Simulation summary

According to DFT (r2SCAN), Ta₂PtNiCu₂Al₂ (P4̄m2, no. 115) has a formation energy per atom of -0.36 eV atom⁻¹.
At the r²SCAN+D3(BJ) level, KCl₂ (C2/m, no. 12) shows a B_0 of 15 GPa.